According to PET-MAD-S 1.6 (machine-learned potential), Hf2CTe [No. 194] has a formation energy of -0.99 eV/atom.
According to DFT (PBEsol), Na4NpO5 [No. 87] has a net magnetic moment of 0.10 μB/atom.